{"compound": "LaAs2P", "space_group": "Pm", "method": "r²SCAN+SOC", "remark": "The undoped crystal's own electrons and holes change the coefficient by 10 μV/K or more up to 10¹⁹ per cm³ at 300 K, up to 10²⁰ at 600 K and up to 10²¹ at 900 K, and the second set's often at heavier doping and lower temperature too. Those values, of which some even have their sign reversed, hang on the overlap, and on giving electrons and holes the same relaxation time. r2SCAN can close a real gap. HSE06 gives these bands no gap", "undoped conductivity over relaxation time (300 K) [×10¹⁸ per Ω m s]": 2.7, "undoped conductivity over relaxation time (600 K) [×10¹⁸ per Ω m s]": 7.8, "undoped conductivity over relaxation time (900 K) [×10¹⁸ per Ω m s]": 15}
{"compound": "Sb4Te3Se3", "space_group": "Cm", "method": "r²SCAN+rVV10", "nearest neighbours (Sb–Se) [Å]": 2.76, "nearest neighbours (Sb–Te) [Å]": 2.97}
{"compound": "LuWO4", "space_group": "P2/c", "system": "at 600 K", "method": "r²SCAN+U", "frequency below which heat is carried in 100 nm grains (50%) [cm-1]": 75, "frequency below which heat is carried in 100 nm grains (90%) [cm-1]": 423}
{"compound": "SbO2F", "space_group": "Cc", "method": "r²SCAN", "remark": "signs depend on the cell's orientation", "electrons' part of the Pockels coefficient (r31) [pm/V]": -1.63, "electrons' part of the Pockels coefficient (r11) [pm/V]": -1.74, "electrons' part of the Pockels coefficient (r33) [pm/V]": -1.67, "electrons' part of the Pockels coefficient (r53) [pm/V]": -1.58, "electrons' part of the Pockels coefficient (r21) [pm/V]": -0.57, "electrons' part of the Pockels coefficient (r62) [pm/V]": -0.50}